Calculated properties

Calculations on a surface Zn atom (bonded to 3 O, and to O of the adsorbate; level with the adsorbate-free surface's top heavy atom) beside the adsorbed product of the step AlMe2(OiPr) → AlMe(OiPr)* + Me* on bare wurtzite ZnO(10-10) (coverage 0.75 per nm²) with PBEsol ΔSCF on r²SCAN+rVV10 geometries (remark: its lab check passed, but had no case like this; its calibration, in a metal, may not carry over; the product may have lower forms) yield a BE(Zn 2p3/2) relative to E_vac of the surface prior to adsorption (single-line experimental calibration) of 1026.18 eV.